First-principles data

DFT-r2SCAN run on MnIn2Cr2S6 (space group C2/m), at 300 K finished: phonon frequency below which 50% of the heat is carried = 45 1/cm, phonon frequency below which 90% of the heat is carried = 135 1/cm